Computed values

the 2nd intermediate of In-As scission in InAs wet etching (etchant HCl, water solvent, cluster model In(OH)2(H2O)-AsH2) (3 further explicit waters, etchant at 1 mol/L, its parts already together, a path on which the metal first binds the new group; at this point: with the bond whole and a new group other than water on the metal) was studied in ωB97M-V/SMD//B3LYP-D4, where its Wiberg index of the In–Cl bond just formed equals 0.60.